Simulation summary

Formula & Space group & Case & Method & Result \\
\hline
HfOSe & P4/nmm & - & DFT-r2SCAN & mean atomic volume 14.7 A^3/atom \\
Br & I4/mmm & - & r2SCAN+D3(BJ) & density of states within about 0.2 eV of the Fermi energy 0.419 states/eV per atom; average Fermi velocity 13.04 10⁵ m/s; structural energy difference relative to the Cmce form 221.0 meV atom⁻¹ \\
NpPSe & P4/nmm & - & DFT-r2SCAN & mean atomic volume 21.8 A^3/atom \\
FePdSe4 & C2/m & spins up-up-down & r2SCAN+rVV10 & maximum local spin moment 2.539 μB \\